Computed values

## ZnCd$_4$S$_3$Se$_2$ (space group No. 71)
DFT (r2SCAN) results
remark: doubtful: the cell and its end members may not have kept one structure
energy of mixing from Cd5S3Se2 and Zn5S3Se2 in the Immm structure: 19.23 meV/atom